Calculated properties

r²SCAN run on HfN (Fm-3m, no. 225), I_i center, I takes a site of N and pushes that atom out, under 1 bar each of HI and H2, if no compound forms (remark: not checked against measurements; the lowest interstitial has a host atom off its site, which may take a high barrier to reach; the small cell strains the interstitial, raising its energy) finished: base-10 logarithm of the solid solubility of iodine at 100 °C in atoms per matrix atom = -198.1, base-10 logarithm of the solid solubility of iodine at 400 °C in atoms per matrix atom = -112.0, base-10 logarithm of the solid solubility of iodine at 800 °C in atoms per matrix atom = -72.0
r2SCAN+rVV10 run on (001)-oriented polar orthorhombic Hf0.5Zr0.5O2 (space group Pca2_1) between short-circuited (110)-oriented tungsten electrodes, 8 cation planes thick, ordered alloy, bcc W strained to fit the film, abrupt single-domain model, polarization counted from cubic fluorite, with Pt in place of the metal of the electrode's first plane at its top interface, at the top electrode (remark: this method missed its lab check; an electrode reconstructed; includes any change in the interface's bonding) finished: electron barrier change ΔΦ_n upon polarization switching (away from the electrode minus toward it) = -0.89 eV, effective interfacial screening length = -0.064 angstrom
HSE06-D3(BJ)//r2SCAN+rVV10 run on α-AlF3(01-12), six-coordinated site, ligand transfer F* + AlCl(CH3)2 → Cl* + AlF(CH3)2, which hands Cl to a top Al atom (originally bonded to 6 F; already with 2 Cl in place of as many F), 1.92 nm² cell (remark: not checked against measurements; the ligand ends on another atom) finished: ΔE_r from isolated reactants to desorbed products = 0.11 eV
HSE06 run on wurtzite GaN (P63mc), Ge on Ga's site next to Mn on Ga's site, charge +1, spin 2, about C1 symmetry, nucleus: Ga with 4 N at 1.94 to 1.97 Å, 3.18 Å from the atom with the most spin finished: e²qQ/h for ⁶⁹Ga = 8.56 MHz, EFG asymmetry parameter η = 0.74, spin-up minus spin-down electron count in the atom's Voronoi cell = 0.010 electrons, PAW-sphere s spin population of the atom = 0.004 electrons, net p-electron spin within the atom's projector augmented-wave sphere = 0.008 electrons
LDA run on Pca2₁ Hf0.5Zr0.5O2 with 3.12% Ba on cation sites, compensated by vacancies on 1.56% of O sites, (111) film at -2% biaxial strain, one quasi-random Zr16Hf15BaO63 cell, uniform polarization reversal with the polar and spacer layers swapping roles (remark: not checked against measurements) finished: switching barrier E_b = 52.0 meV per formula unit, energy of the switched state referenced to the as-built state, dopants staying on the same sites = 42.8 meV per formula unit, half the switched polarization along c = 52.8 μC/cm²
r2SCAN molecular dynamics run on dimerized Si(100) (2×1) with a single F chemisorbed on every dimer atom, recoil ejection of SiF from the surface, kick 50° from the outward normal at a random open azimuth to the group SiF as a whole, which has 3 Si-Si bonds to the surface and whose Si lies 1.51 Å below the highest atom, 1.18 nm² cell at 0 K (remark: this method missed its lab check on differences between elements' cohesive energies; may be off, as the trajectory didn't conserve energy well; it passes close to another atom; the threshold for a recoil of one of its atoms alone could be quite different) finished: minimum recoil energy for the Si to leave as SiF2 = 7.71 eV
r²SCAN run on Ir (Fm-3m), cleavage through a sheet of interstitial H in the (111) plane, 5.21 H per nm² or 1 per 3 primitive cells of the plane, neutral cell, cut between atomic planes 2.22 Å apart, with H in the crystal before cleaving finished: partial charge on hydrogen from Bader analysis = -0.01 e, minimum H-Ir distance = 1.956 angstrom, dilation normal to the plane of the sheet = 0.07 angstrom
r²SCAN run on clean amorphous InGaZnO4 after addition of HCl at 12.0 nm⁻², recoil ejection of Ga(OH2) from the surface, kick along the outward normal to the group Ga(OH2) as a whole, which has 4 Ga-O bonds to the surface and whose Ga lies 6.90 Å below the highest atom, 1.16 nm² cell at 0 K (remark: not checked against measurements; a learned potential made the glass) finished: unrelaxed removal energy of neutral Ga(OH2) (all atoms fixed) = 14.37 eV
HSE06 on r2SCAN geometries run on wurtzite CdS (P63mc) with I on 6.25% of the S sites (1.2×10²¹ cm⁻³), periodic array of neutral dopants, at the undoped r2SCAN+rVV10 lattice, no spin-orbit coupling (remark: not checked against measurements) finished: E_F − E_C = 1.382 eV
RPBE ΔSCF on r2SCAN+rVV10 geometries run on clean (110) surface of molybdenum, C atom (in CH3; bonded to 3 H, and to 3 Mo of the surface) of reacted SiMe3F (split into C2H6FSi (on Mo) and CH3 (on Mo)), coverage 0.89 per nm² (remark: its lab check passed, but had no case like this; other products may be lower) finished: C 1s binding energy (referenced to the Fermi level, calibrated to one measured line) = 284.22 eV
PBEsol on r2SCAN+rVV10 geometries run on a shorted capacitor of polar (Pca21) Hf0.5Zr0.5O2 (001) between Ru(0001) electrodes, 8 cation planes thick, ordered alloy, hcp Ru strained to fit the film, abrupt single-domain model, polarization counted from cubic fluorite, polarized from bottom to top, with one O moved from the film's outermost layer into the electrode at the bottom interface, one per 79 Å², neutral cell (remark: the same calculation in r2SCAN+rVV10 missed its lab check; the electrode is strained by up to 5.9%) finished: O transfer energy from the film into the electrode = 3.85 eV
HSE06 on r2SCAN geometries run on amorphous Ga-Zn oxide (Ga:Zn = 2:1), O atom (neighbours Ga at 1.92 Å (which has 5 O), Ga at 1.94 Å (3 O), Zn at 2.02 Å (4 O), Zn at 2.08 Å (5 O); 2.94 Å from the defect) at an O vacancy holding two H (charge 0; as two H on metals; the missing O was bonded to 2 Ga and 2 Zn; nearest metals Ga at 2.2 Å, Ga at 2.4 Å, Zn at 2.5 Å, Zn at 2.6 Å and Ga at 3.6 Å) (remark: such values missed their lab check; a learned potential made the glass) finished: C_Q (e²qQ/h) of ¹⁷O = -2.92 MHz, EFG asymmetry parameter η = 0.28
ωB97M-V/SMD//B3LYP-D4 with no outer waters run on aqueous conversion of [Ce(P2O7)(H2O)6]⁻ (square antiprismatic, doublet, ligand bound by 2 phosphoryl O) to [Ce(P2O7)(H2O)5]⁻ (capped octahedral, doublet, ligand bound by 2 phosphoryl O), balanced by liquid water; ligand, in any protonation state: pyrophosphate (remark: not checked against measurements) finished: change in standard Gibbs free energy at 25 °C = 2.8 kJ mol⁻¹
RPBE//rev-vdW-DF2 run on CO adsorbed on Ru/Si-terminated CsCl-type RuSi(110) precovered with 12.3 O per nm², 0.97 nm² cell (remark: the same calculation in rev-vdW-DF2 missed its lab check on clean surfaces; the surface itself rearranges; the layer rearranges into a lower form than its reference; the search may have missed a lower arrangement of the layer; may include a further rebuilding of the surface) finished: adsorption energy E_ads (negative = bound) = -0.62 eV, change in adsorption energy relative to the clean surface (positive = weaker binding) = 0.77 eV
rev-vdW-DF2 run on NiSi(010) surface step CH3N(ad) → CH3(ad) + N(ad) (Ni/Si-terminated, cell edges b < a < c) (remark: not checked against measurements) finished: ΔE of reaction with adsorbates at infinite separation = -0.40 eV
PBE0-D3(BJ)/SMD//B3LYP-D4 with no outer waters and a literature proton hydration energy run on aqueous half-reaction [WF5(H2O)] + e⁻ ⇌ [WF5(H2O)]⁻ (remark: the same calculation in ωB97M-V/SMD missed its lab check; the method's mean absolute error on like measurements is 0.38 V) finished: standard reduction potential E° versus the standard hydrogen electrode = -0.19 V
LDA on r2SCAN+rVV10 geometries run on Pt(111)/w-Al0.67Sc0.33N(0001)/Pt(111) capacitor in short circuit, 8 cation planes thick, ordered alloy with zigzag chains of the rarer cation, fcc Pt strained to fit the film, abrupt single-domain model, polarized from bottom to top, with one added H atom in the bottom electrode, one per 55 Å², neutral cell (remark: not checked against measurements) finished: E_f of the added H vs. H2 at 0 K (uncorrected) = 0.01 eV
HISS run on near-interface V_P at the HfO2/InP(001) interface, In-terminated, 2.0 Å into the InP from interface 2, the lower cation-terminated (001) face of InP against HfO2, at a site bonded to 4 In (remark: one site in one model; shallow levels aren't counted; includes a wider rearrangement of the stack) finished: charge state with minimum formation energy at the InP VBM = 3 e, charge state with the lowest formation energy for E_F at the CBM of InP = -1 e
LAK ΔSCF on r2SCAN geometries run on amorphous In-Ga-O with In:Ga = 1:2, In atom (with a share of the trapped electrons; neighbours O at 2.12, 2.15, 2.22 and 2.25 Å; nearest metal Ga at 2.64 Å; 3.7 Å from the defect) at interstitial H (charge -1; as a hydroxyl; nearest metals Ga at 2.4 Å, Ga at 2.5 Å, Ga at 2.8 Å, In at 2.9 Å and In at 3.2 Å) (remark: not checked against measurements; a learned potential made the glass; metals trap two of the electrons, and in HSE06 such forms are almost never as stable as charge +1; includes a lasting rearrangement of the glass; without the cell's charged background, about 0.2 eV higher per unit of positive charge) finished: In 3d binding energy relative to the average for indium in the defect-free film = -0.46 eV
transition-state theory with Eckart tunneling on r2SCAN-D4//ωB97X-D3(BJ) run on gas-phase ligand-exchange reaction Ta(CH3)3Cl2 + Ga(CH3)3 → Ta(CH3)4Cl + Ga(CH3)2Cl (remark: not checked against measurements; a lower saddle may exist) finished: common logarithm of the high-pressure limiting rate coefficient in cm³ molecule⁻¹ s⁻¹ at 100 °C = -18.0, common logarithm of the high-pressure limiting rate coefficient in cm³ molecule⁻¹ s⁻¹ at 200 °C = -17.4, common logarithm of the high-pressure limiting rate coefficient in cm³ molecule⁻¹ s⁻¹ at 300 °C = -17.0, common logarithm of the high-pressure limiting rate coefficient in cm³ molecule⁻¹ s⁻¹ at 400 °C = -16.6
RPBE//r2SCAN+rVV10 run on HfF4(100) with one added HfF4 unit, reaction Hf* + 4 F* + CO(g) → HfF4(CO)(g) at the added Hf atom (originally bonded to 6 F), 1.52 nm² cell (remark: not checked against measurements) finished: ΔE_rxn per atom removed (overall reaction) = -0.24 eV
r²SCAN run on SnO2 (P42/mnm) doped on the O site at an atomic ratio I/(I+O) of 3.12% (1.7×10²¹ cm⁻³), periodic array of neutral dopants, at the undoped r2SCAN lattice, site symmetry m, no spin-orbit coupling (remark: not checked against measurements; the host is distorted throughout the cell; another form is close in energy, and other methods may prefer it) finished: rigid-band E_F − E_CBM of the pure host at equal electron concentration = 1.580 eV, DOS at the Fermi level in the rigid-band approximation (undoped host, same electron density) = 2.3e+21 per eV per cm³
PBEsol ΔSCF on r2SCAN+rVV10 geometries run on hydroxylated monoclinic HfO2 (-111) facet with 2.3 terminal OH and 2.3 μ-OH groups per nm², Hf atom (in C9H16HfN2; bonded to 2 N and 6 C, and to 2 O of the surface) of the adsorbed product of the step O-Hf(C5H5)(NMe2)2* + O → O-Hf(C5H5)(NMe2)(NMeCH2)* + OH (earlier: HfCp(NMe2)3 binds at O-H and loses NMe2 as HNMe2), coverage 0.76 per nm² (remark: its lab check passed, but had no case like this; its calibration, in a metal, may not carry over; the product may have lower forms; less sure for a transition metal in a compound) finished: Hf 4f7/2 binding energy (referenced to the vacuum level of the adsorbate-free surface, calibrated to one measured line) = 20.62 eV
r²SCAN run on In2O3 in the amorphous state, O atom (bonded to 4 In; 3.79 Å from the defect) at two interstitial H from a split H2 (charge 0; as one H on metal and a hydroxyl; the metals nearest to either H are In at 1.7 Å, In at 2.7 Å, In at 2.8 Å, In at 2.9 Å and In at 3.2 Å) (remark: such values missed their lab check; a learned potential made the glass; includes a lasting rearrangement of the glass; the sign means little, as η is near 1) finished: C_Q (e²qQ/h) of ¹⁷O = -2.43 MHz, EFG asymmetry parameter η = 0.91
B3LYP-D4/C-PCM with no outer waters run on [TaO(C2H4NO2)(OH)4]²⁻ dianion in the aqueous phase, distorted octahedral, singlet, ligand bound by 1 amine N; ligand, in any protonation state: glycinate finished: maximum harmonic vibrational wavenumber = 3830 cm-1
r2SCAN on r2SCAN+rVV10 geometries run on hydroxyl-terminated alpha-Al2O3(0001) with 5.1 terminal and 5.1 bridging OH groups per square nanometer, surface Al atom (bonded to 4 O, and to O of the adsorbate; 1.6 Å below the adsorbate-free surface's top heavy atom) beside intact adsorbed EtOH, coverage 0.73 per nm² (remark: a bond of the surface opens) finished: Al Bader charge (ground state) = 2.50 e, net Bader charge of the core-ionized aluminum atom, core-hole charge included = 2.97 e
r2SCAN on HSE06 geometries run on AlN, (O_N + Zr_Al) complex, charge 0, spin 1, about Cs symmetry (remark: the ground state is unsure) finished: total spin-up minus spin-down population of the Al atoms = 0.45 electrons, total spin-up minus spin-down population of the N atoms = 0.40 electrons, total spin-up minus spin-down population of the O atoms = 0.12 electrons, total spin-up minus spin-down population of the Zr atoms = 1.03 electrons
ωB97M-V/SMD//B3LYP-D4 run on reaction SiH2(SiH3)-SiH3 + HF2⁻ (Si-Si cleavage, aqueous, Si cluster model), no further explicit waters, etchant at 1 mol/L, associative path (remark: this method missed its lab check; with so few waters the barrier may be far off) finished: in vacuo electronic energy contribution to the free energy of activation at 25 °C = -69.7 kJ mol⁻¹, implicit solvation term in ΔG‡ (25 °C) = 105.1 kJ mol⁻¹, vibrational zero-point term in the activation Gibbs energy at T = 25 °C = 4.5 kJ mol⁻¹, thermal correction to ΔH‡ at 25 °C (ZPE not included) = 3.6 kJ mol⁻¹, entropic contribution (−TΔS‡) to the Gibbs free energy of activation at 25 °C = 30.1 kJ mol⁻¹
PBEsol with a finer k-mesh on r2SCAN+rVV10 geometries run on shorted capacitor of wurtzite Al0.67Sc0.33N (0001) on Pt(111) and under Zr-ended ZrN(111), 8 cation planes thick, ordered alloy with zigzag chains of the rarer cation, fcc Pt and rock-salt ZrN strained to fit the film, abrupt single-domain model, polarized away from the top interface (remark: the same calculation in HSE06 missed its lab check) finished: Schottky barrier for electrons Φ_Bn (P away from the contact) = 0.75 eV, n-type Schottky barrier with polarisation pointing towards the interface = 1.92 eV, hole SBH at the interface on the tail side of the polarization vector = 2.15 eV, φ_Bp at the interface where P points from the film into the electrode = 0.98 eV
LDA run on an antiparallel bilayer of H-WTe2 in AbA CbC stacking, sites lettered from the bottom, anions in capitals (remark: not checked against measurements) finished: E_v vs. top-surface vacuum level = -4.971 eV, conduction band minimum relative to the top vacuum level = -3.828 eV
binary-encounter-Bethe (BEB) theory on G0W0 levels//ωB97X-D3(BJ) run on gaseous SnH(SiH3), name: hydrido(silyl)tin (remark: not checked against measurements) finished: Maxwellian-averaged ionization rate coefficient at an electron temperature of 2 eV = 7.9e-16 m³/s, Maxwellian-averaged ionization rate coefficient at an electron temperature of 3 eV = 4.9e-15 m³/s, Maxwellian-averaged ionization rate coefficient at an electron temperature of 5 eV = 2.5e-14 m³/s, Maxwellian-averaged ionization rate coefficient at an electron temperature of 10 eV = 1e-13 m³/s
ωB97X-D3(BJ) run on gas-phase insertion TS for WOF4 + SiF2 → WO(SiF3)F3, singlet path finished: interatomic distance R(W-F) of the cleaving bond = 1.99 angstrom, bond order (Mayer) of the W–F bond undergoing cleavage = 0.62, length of the developing tungsten–silicon bond = 2.76 angstrom, Mayer bond index for the forming W-Si bond = 0.50, length of the developing silicon–fluorine bond = 2.11 angstrom, Mayer bond index for the forming Si-F bond = 0.33